BaBi2S4 (#166)
functional: r²SCAN+rVV10
density: 5.83 g/cm³
energy above competing phases: 137 meV/atom
cohesive energy: 3.73 eV/atom